Computed values

| compound | space group | case | theory | result | experiment |
|---|---|---|---|---|---|
| wurtzite AlP | P6_3mc, no. 186 | uniaxial [1-100] strain of +3% | HSE06@PBE | theoretical E_gap 2.40 eV | unstrained AlP (F-43m): band gap 2.45 eV (300 K, indirect) |
| hexagonal AgZn3 | P-6m2, no. 187 | (0001) biaxial strain, ε = +2.4% | PBE+D4 | atomic volume 15.5 Å³/atom | - |
| cubic Ti3AlSi | Pm-3m, no. 221 | - | r2SCAN+SOC | electronic density of states near the Fermi level (within about 0.2 eV) 0.777 states/eV per atom | - |
| Mg2SnSiN4 | I-4 | - | DFT-LDA | effective mass of electrons 0.28 m_e | - |
| monoclinic HfTi2VO8 | Pm, no. 6 | - | HSEsol | net magnetization 0.08 Bohr magnetons per atom | - |
| rhombohedral PbCdTe2 | R-3m, no. 166 | +1.5% (0001) biaxial strain, out-of-plane dimension fixed | PET-OMat-S (machine-learned potential) | energy relative to the unstrained structure 4.084 meV/atom; ⟨σ∥⟩ (tension positive) 1.300 GPa | - |
| Zr2SnPtSe8 | - | 2D form, uniaxially strained by -0.8% along a shortest lattice vector | PET-OMat-S (machine-learned potential) | energy relative to the unstrained structure 0.383 meV/atom; uniaxial stress as force per unit width (positive for tension) -0.359 N/m | - |
| orthorhombic ordered Al0.5In0.5N | Pmma, no. 51 | - | rev-vdW-DF2 | cell parameter a 7.004 angstrom; unit-cell parameter b 3.281 angstrom; c-axis lattice parameter 5.907 angstrom; calculated density 4.155 g cm⁻³; average distance from each atom to its closest neighbor 1.869 angstrom | - |